Computed values

Q: What does HSE06 on r²SCAN geometries give for substitutional Be on the Si site at the C-core 90° Shockley partial in silicon carbide (F-43m) (Burgers vector 1/6⟨112⟩, line along ⟨110⟩, glide plane (111), core structure: glide set, with the double-period reconstruction, one defect per 12.3 Å of line) (remark: not checked against measurements)?
A: The stable q (core site, E_F − E_V = E_g/2) is 0.00 e, the lowest-formation-energy charge state in the bulk crystal, E_F at midgap is -1 e, the charge transition level ε(0/-1) at the dislocation core, relative to the bulk VBM is 1.19 eV, the charge transition level ε(-1/-2) at the dislocation core, relative to the bulk VBM is 2.06 eV, the (0/-1) transition level above the bulk valence band maximum for the defect in bulk material is 0.25 eV and the (-1/-2) transition level above the bulk valence band maximum for the defect in bulk material is 1.24 eV.